Calculated properties

r2SCAN+DMFT at 600 K with a fixed double counting, paramagnetic predicts that ScFeGe (space group P-62m) (double counting: fixed, kelvin: 600) has a paramagnetic DMFT band gap of 0.0 eV.